DFT results

At the r2SCAN+rVV10 with HSE06 band edges level, a film of Mn3Ga(112) [I4/mmm] on Al2O3(01-12) [R-3c] (remark: this method failed a lab check: a barrier's change between two metals on one substrate) shows an n-type SBH of 3.74 eV and a p-type SBH of 4.46 eV.
According to r2SCAN+rVV10 with HSE06 band edges, an AgGaS2(101) [I-42d]/Ag3AsS4(010) [Pmn2_1] junction has a valence band offset (film relative to the substrate) of -0.12 eV and a conduction band offset (film relative to the substrate) of 0.56 eV.
At the r2SCAN+rVV10 level, P213 RuSi(100) on I4/mmm Ba2HfS4(001) shows a W_sep of 1.30 J m-2, a shortest interfacial contact distance of 2.39 Å and an interface dipole of 1.41 eV.
At the r2SCAN+rVV10 level, the HoN(100) [Fm-3m]/ZnSnF6(11-20) [R-3] interface shows a W_sep of 1.07 J m-2, a shortest interfacial contact distance of 2.17 Å and an interface dipole of -2.92 eV.